Simulation summary

With ωB97X-D3(BJ), we obtain for gaseous GeH3(NHtBu) (name: (tert-butylamino)germane) a maximum bond angle θ(H-Ge-N) of 114 degrees.